crystal; space group; functional; result
Sn2Ti6S; P-62m; DFT (r2SCAN); "elastic constant (C11) 202 GPa; elastic constant (C12) 83.9 GPa; elastic constant (C13) 105 GPa; elastic constant (C33) 166 GPa; elastic constant (C44) 79.8 GPa"
Pt9Mn2W; P4/mmm; DFT (r2SCAN); net magnetic moment 0.00 μB per atom
Cu2BaSi; Pmmn; DFT (r2SCAN); "elastic constant (C11) 138 GPa; elastic constant (C12) 34.6 GPa; elastic constant (C13) 41.2 GPa; elastic constant (C22) 87.6 GPa; elastic constant (C23) 45.3 GPa; elastic constant (C33) 96.0 GPa"
ZrV(PO4)3; R3c; r2SCAN shifted to the HSE06 gap; "calculated onset above band gap 0.03 eV; onset of direct absorption at 10 per μm 2.88 eV; direct absorption at 589 nm 0.00 per μm; efficiency of an ideal solar cell 0.5 μm thick by direct absorption 9.6 %"
ZrCe2Ba3As6; C2/m; r2SCAN+rVV10 shifted to the HSE06 gap; "refractive index at long wavelengths 3.88; electronic permittivity 15.1; refractive index at 589 nm 3.11; birefringence at long wavelengths 0.383; birefringence at 589 nm 0.180; onset of direct absorption at 1 per μm 1.04 eV"
C10H12N6O2; P21/c; r2SCAN+rVV10 shifted to the HSE06 gap; "refractive index at 589 nm (at 8° from a) 1.57; refractive index at 589 nm (nearly perpendicular to the ab plane) 1.89; refractive index at 589 nm (along b) 1.97"
K2Ni12As7; P-6; DFT (r2SCAN); states at the Fermi level 0.61 per eV per atom
calcium tantalum oxynitride; Pmc21; DFT (r2SCAN); "electron density of states mass 0.83 m_e; effective density of conduction states at 300 K 1.9e+19 per cm³; distance to the next conduction band 0.14 eV; hole mass 1.0 m_e; hole density of states mass 4.4 m_e; effective density of valence states at 300 K 2.3e+20 per cm³"
olivine-type lithium iron(II) arsenate; -; r2SCAN+U; "gap slope with pressure -9.9 meV/GPa; calculated gap slope with log volume 0.89 eV; calculated least direct gap slope with log volume 0.81 eV; log moment slope with log volume 0.03; hydrostatic bulk modulus 89.3 GPa"
C16H19NO3S; P1; r2SCAN+rVV10; "energy above hull 169 meV/atom; cohesive energy 4.80 eV/atom; density 1.41 g/cm³"
MgCaTl2Br6; R-3; r2SCAN+rVV10; "nearest neighbours (Mg–Br) 2.65 Å; nearest neighbours (Ca–Br) 2.85 Å; nearest neighbours (Tl–Br) 3.29 Å"
WSr4N4Cl2; P21/m; DFT (r2SCAN); formation energy -1.64 eV per atom
GaNi4B; Immm; DFT (r2SCAN); "reflectance (450 nm) 42 %; reflectance (550 nm) 57 %; reflectance (633 nm) 62 %; reflectance (650 nm) 63 %"
TiZrAgS4; Imm2; DFT (r2SCAN); "shear modulus 23.5 GPa; Young's modulus 64.1 GPa; Poisson ratio 0.36; density 4.27 g/cm³; hydrostatic bulk modulus 77.8 GPa; universal anisotropy index 0.47"
In3Mg3Ba; Pmmn; DFT (r2SCAN); "shear modulus 25.3 GPa; Young's modulus 62.5 GPa; Poisson ratio 0.23; density 4.81 g/cm³; hydrostatic bulk modulus 38.5 GPa; universal anisotropy index 0.46"
gillardite (Cu3NiO6H6Cl2); -; r2SCAN+U; "elastic constant (C11) 110 GPa; elastic constant (C12) 50.3 GPa; elastic constant (C13) 64.9 GPa; elastic constant (C33) 107 GPa; elastic constant (C44) 33.1 GPa; elastic constant (C14) 16.4 GPa"